Simulation summary

[r2SCAN+U] CaMnTeO6 in P312, #149: rms thermal displacement of Ca atoms parallel to c at 298 K = 0.074 Å, root-mean-square displacement of calcium perpendicular to the c axis at 298 K = 0.086 Å, rms thermal displacement of Mn atoms parallel to c at 298 K = 0.073 Å, root-mean-square displacement of manganese perpendicular to the c axis at 298 K = 0.057 Å, rms thermal displacement of Te atoms parallel to c at 298 K = 0.069 Å, root-mean-square displacement of tellurium perpendicular to the c axis at 298 K = 0.055 Å